Computed values

| Compound | Case | Theory | Remark | Result |
|---|---|---|---|---|
| an O vacancy in amorphous In-Ga-Zn oxide (In:Ga:Zn = 1:3:6) | 154-atom sample no. 2 | DD-PBE0 + transition-state theory with r²SCAN prefactors | a learned potential made the glass; not checked against measurements; corrected for the glass's own relaxation | log10 of the defect's diffusivity in cm²/s (at 100 °C, Fermi level at the conduction band minimum, with trapping at charge 0) -32.1; log10 of the defect's diffusivity in cm²/s (at 200 °C, Fermi level at the conduction band minimum, with trapping at charge 0) -25.2; log10 of the defect's diffusivity in cm²/s (at 300 °C, Fermi level at the conduction band minimum, with trapping at charge 0) -20.7; log10 of the defect's diffusivity in cm²/s (at 400 °C, Fermi level at the conduction band minimum, with trapping at charge 0) -17.5 |
| V_O defect in amorphous In2O3 | mean value over samples | DD-PBE0 + transition-state theory with r²SCAN prefactors | a learned potential made the glass; not checked against measurements | log10 of the defect's diffusivity in cm²/s (charge +2, at 100 °C) -16.6; log10 of the defect's diffusivity in cm²/s (charge +2, at 200 °C) -13.4; log10 of the defect's diffusivity in cm²/s (charge +2, at 300 °C) -11.3; log10 of the defect's diffusivity in cm²/s (charge +2, at 400 °C) -9.8 |
| H_i defect in amorphous Ga-Zn oxide, cation ratio Ga:Zn = 1:1 | 162-atom model no. 8 | HSE06 (relaxed in HSE06) + transition-state theory with r²SCAN prefactors | a learned potential made the glass; the activation energy is too high, to judge by measurements | log10 of the defect's diffusivity in cm²/s (at 100 °C, Fermi level at the conduction band minimum, with trapping at charge -1) -16.0; log10 of the defect's diffusivity in cm²/s (at 200 °C, Fermi level at the conduction band minimum, with trapping at charge -1) -13.0; log10 of the defect's diffusivity in cm²/s (at 300 °C, Fermi level at the conduction band minimum, with trapping at charge -1) -11.0; log10 of the defect's diffusivity in cm²/s (at 400 °C, Fermi level at the conduction band minimum, with trapping at charge -1) -9.7 |
| oxygen vacancy (V_O) in amorphous indium gallium zinc oxide with In:Ga:Zn = 5:1:6 | mean value over samples | DD-PBE0 + transition-state theory with r²SCAN prefactors | a learned potential made the glass; not checked against measurements | log10 of the defect's diffusivity in cm²/s (charge +2, at 100 °C) -18.2; log10 of the defect's diffusivity in cm²/s (charge +2, at 200 °C) -14.6; log10 of the defect's diffusivity in cm²/s (charge +2, at 300 °C) -12.3; log10 of the defect's diffusivity in cm²/s (charge +2, at 400 °C) -10.7 |